Ti on Hf's site in a stack of monoclinic HfO2(010) between TiN(001) electrodes with 3.7 more O per nm², 3.2 Å from the electrode's outer plane at interface 1, in the monoclinic HfO2, at a site bonded to 6 O, 9.4×10¹³ per cm² / DFT (PBEsol) (remark: one site in one model) / number of Bader electrons that the electrode gains from the defect: 0.04 / Bader charge of the Ti atom: 2.21 e